PBEsol predicts that SrAl2As2 [P63/mmc] has a Voigt–Reuss–Hill shear modulus of 38.82 GPa, a Young's modulus E in the Hill approximation of 95.60 GPa, an elastic stiffness coefficient c11 of 113.7 GPa, an elastic stiffness coefficient c12 of 33.35 GPa, an elastic stiffness coefficient c13 of 32.12 GPa and an elastic stiffness coefficient c33 of 111.0 GPa.